1. elementary step CH₂CHCHC* + * → CHCHCHC* + H* on Ni₂Al₃(101̄1) with Al termination: RPBE//rev-vdW-DF2 (remark: not checked against measurements) energy change of the surface reaction, each species adsorbed on its own 0.12 eV
2. a-InGaO (In:Ga = 1:5), O atom (bonded to 2 Ga; 1.42 Å from the defect) at interstitial H (charge +1; as a hydroxyl; nearest metals Ga at 2.3 Å, Ga at 2.5 Å, In at 2.5 Å, Ga at 2.6 Å and Ga at 3.0 Å): HSE06 on r2SCAN geometries (remark: such values missed their lab check; a learned potential made the glass) ¹⁷O quadrupole coupling constant (C_Q) -5.09 MHz